Calculated properties

r2SCAN+U run on monoclinic Mo3O8ScZn (#9) finished: bulk modulus B0 = 148 GPa
DFT (r2SCAN) run on rhombohedral Au2Ba6CuPt (#146) finished: bulk modulus B0 = 21 GPa